GeNbSi3W (space group P4mm)
functional: PET-OMat-S (machine-learned potential)
K0: 177 GPa

B2 CoAl (space group Pm-3m)
functional: PBE
K0: 179 GPa
expt.: bulk modulus 162 GPa (CsCl type)

F6Rb2Si (space group Fm-3m)
functional: PBEsol
K0: 21 GPa

Au
functional: PET-OMAD-S (machine-learned potential)
K0: 161 GPa
expt.: bulk modulus 171 GPa (fcc, 298 K, from elastic constants)